r²SCAN gives Pd2AuTe3 (No. 164) a volume of 23.6 Å^3/atom.
r2SCAN+rVV10 gives Ba7Ga4As9 (No. 59) a volume of 29.3 Å^3/atom.